Calculated properties

According to PBEsol on r2SCAN+rVV10 geometries, a shorted FeCAP made of (001)-oriented Pca21 Hf0.5Zr0.5O2 and Mo(110) electrodes (8 cation planes thick, ordered alloy, bcc Mo strained to fit the film, abrupt single-domain model, polarization counted from cubic fluorite, with Ta in place of all the outermost cations and 1/2 O added for each outermost cation at its top interface, polarized away from the top interface) (remark: not checked against measurements) has a Δ(E_CBM − E_F) at the top interface relative to the stoichiometric termination of 0.51 eV.